Computed values

Ca1 F1 P1 Zn1 (space group #129) by r2SCAN => shear modulus 38.3 GPa, Young's modulus 97.4 GPa, Poisson ratio 0.27, density 3.94 g/cm³, hydrostatic bulk modulus 70.6 GPa, universal anisotropy index 0.60
ScCu2Au (space group Pmmn) by r2SCAN => shear modulus 32.0 GPa, Young's modulus 88.6 GPa, Poisson ratio 0.38, density 10.1 g/cm³, hydrostatic bulk modulus 127 GPa, universal anisotropy index 3.2
B2 Cr1 Fe1 (space group #38) by r2SCAN => shear modulus 206 GPa, Young's modulus 498 GPa, Poisson ratio 0.21, density 6.54 g/cm³, hydrostatic bulk modulus 283 GPa, universal anisotropy index 0.10
La3AgIn12 (space group P4/mmm) by r2SCAN => shear modulus 23.1 GPa, Young's modulus 60.5 GPa, Poisson ratio 0.31, density 7.56 g/cm³, hydrostatic bulk modulus 53.4 GPa, universal anisotropy index 0.43
Ca1 Co4 Ge4 Sn2 (space group #121) by r2SCAN => shear modulus 71.5 GPa, Young's modulus 180 GPa, Poisson ratio 0.26, density 7.45 g/cm³, hydrostatic bulk modulus 125 GPa, universal anisotropy index 0.45
Co1 Se1 Te1 (space group #156) by r2SCAN+rVV10 => shear modulus 24.5 GPa, Young's modulus 64.5 GPa, Poisson ratio 0.32, density 7.33 g/cm³, hydrostatic bulk modulus 50.5 GPa, universal anisotropy index 2.0
In1 Mg2 N4 Sb1 (space group #31) by r2SCAN => shear modulus 64.5 GPa, Young's modulus 166 GPa, Poisson ratio 0.29, density 5.09 g/cm³, hydrostatic bulk modulus 131 GPa, universal anisotropy index 0.06
Ga1 Ge5 Hf1 Mn6 (space group #183) by r2SCAN => shear modulus 97.2 GPa, Young's modulus 238 GPa, Poisson ratio 0.22, density 8.51 g/cm³, hydrostatic bulk modulus 144 GPa, universal anisotropy index 0.10
In1 Ni2 Y2 (space group #127) by r2SCAN => shear modulus 38.4 GPa, Young's modulus 101 GPa, Poisson ratio 0.31, density 6.85 g/cm³, hydrostatic bulk modulus 87.3 GPa, universal anisotropy index 0.47
Sc3Au2Zn (space group P4/mmm) by r2SCAN => shear modulus 44.1 GPa, Young's modulus 116 GPa, Poisson ratio 0.31, density 8.62 g/cm³, hydrostatic bulk modulus 102 GPa, universal anisotropy index 0.79
Cr1 H2 (space group #139) by r2SCAN => shear modulus 62.5 GPa, Young's modulus 155 GPa, Poisson ratio 0.24, density 4.45 g/cm³, hydrostatic bulk modulus 99.9 GPa, universal anisotropy index 0.13
Li3GaSiO5 (space group Pna21) by r2SCAN => shear modulus 52.3 GPa, Young's modulus 131 GPa, Poisson ratio 0.25, density 3.26 g/cm³, hydrostatic bulk modulus 88.7 GPa, universal anisotropy index 0.06